BaMnSb2 (Imm2) / DFT (r2SCAN) / theoretical density 5.79 g cm⁻³ / ΔE vs. competing phases -22 meV atom⁻¹ / cohesive energy Ec 3.41 eV/atom
OsTa (Pnma) / DFT-PBE / theoretical density 18.70 g cm⁻³ / ΔE vs. competing phases 83 meV atom⁻¹ / cohesive energy Ec 8.46 eV/atom / DOS(EF) 0.79 per eV per atom
Gd2MnFeC4 (Pmm2) / DFT (r2SCAN) / theoretical density 7.67 g cm⁻³ / ΔE vs. competing phases 8 meV atom⁻¹ / cohesive energy Ec 6.08 eV/atom / DOS(EF) 0.25 per eV per atom
B2 BePd / DFT-PBE / theoretical density 8.47 g cm⁻³ / ΔE vs. competing phases -139 meV atom⁻¹ / cohesive energy Ec 4.30 eV/atom / DOS(EF) 0.49 per eV per atom [measured: density 8.54 g/cm³ (X-ray density)]